Task: estimate the r2SCAN+U result for the BaCo2As2O8 (01-15) surface (space group R-3) (O termination above O).
Answer: depth of empty surface states below the conduction band minimum 0.23 eV and tensile surface stress τ averaged over in-plane directions 0.5 N/m

Q: What does HSE06 give for Cl on S's site next to O on S's site in 2H-MoS2 (space group P63/mmc) (remark: shallow levels aren't counted)?
A: The maximum stable charge is 1 e and the lowest stable charge state q_min is 0 e.

Q: What does HSE06 give for O on As's site next to O on As's site in zinc-blende GaAs (space group F-43m)?
A: The complex binding energy (isolated defects minus complex) for (O_As–O_As)[+2] formed from O_As[+1] + O_As[+1] is 0.07 eV.

Task: estimate the r²SCAN result for the RhScSi (101) surface (space group Pnma) (Sc2Si termination above Rh).
Answer: work function Φ 3.39 eV

Q: What does r2SCAN+rVV10 give for ordered SnSe0.5S0.5 (space group R3m)?
A: The shortest Sn–S distance is 2.68 angstrom and the shortest Sn–Se distance is 2.76 angstrom.

Q: What does r2SCAN with HSE06 band edges give for a N-on-Al antisite in Al7YN8 (space group Cm) (site 4b at 0.25 0.26 0.51) (remark: further charges may be stable)?
A: The (+2/0) level relative to the valence band maximum is 1.17 eV, the (+2/0) level's depth below the conduction band minimum is 3.36 eV, the (0/-1) level relative to the valence band maximum is 2.47 eV, the (0/-1) level's depth below the conduction band minimum is 2.06 eV, the (-1/-2) level relative to the valence band maximum is 3.92 eV and the (-1/-2) level's depth below the conduction band minimum is 0.61 eV.

Task: estimate the r2SCAN with HSE06 band edges result for a Si-on-Mg antisite in Mg3CaSiN4 (space group I41/a) (site 16f at 0.03 0.09 0.56) (remark: further charges may be stable).
Answer: ZPL position for hole capture by a center of charge +1 3.20 eV, reorganization energy for hole capture by the q = +1 defect 0.96 eV, mean phonon energy ħω for hole capture at q = +1 59 meV, HR factor S, lower limit (h⁺ capture, charge state +1) 16.1, ΔEb (classical, nonradiative hole capture, q = +1) 1.32 eV and Eem (radiative h⁺ capture, initial charge +1) 2.24 eV

Task: estimate the r²SCAN result for a neutral Si monovacancy in FeHfSi (space group Pnma) (Si-rich).
Answer: unrelaxed defect formation energy 3.84 eV and ΔM_tot 0.3 μB